Calculated properties

[r2SCAN+rVV10] Rh₃InPb₂ (space group P6₃/mmc, no. 194): magnetic moment per atom = 0.00 Bohr magnetons per atom
[r2SCAN+D4] Zr₂PNI₂ (space group P2₁/m, no. 11): calculated density = 4.75 g/cm^3, E_hull (compound itself excluded from the hull) = 100 meV per atom
[r²SCAN] SrRh2P2 (space group I4/mmm): mean atomic volume = 18.5 Å³ per atom
[r2SCAN, for the best-conducting or the mean polarisation] Ca₂MgTl₃ (space group P4/mmm, no. 123): lowest plasmon excitation energy (polarization-averaged or polarized along the best-conducting direction) = 10.66 eV
[r2SCAN+rVV10, averaged at 300 K] In3I2Cl (space group Cmcm): average effective mass of holes = 0.33 m0
[r²SCAN] PdAu₃Zn₄ (space group Im-3m, no. 229): magnetic moment per atom = 0.00 Bohr magnetons per atom
[r²SCAN] gamma-silver iodide: magnetic moment per atom = 0.00 Bohr magnetons per atom
[r2SCAN+rVV10] BaCaNI (space group R3m): calculated EP at the smallest direct gap = 0.28 eV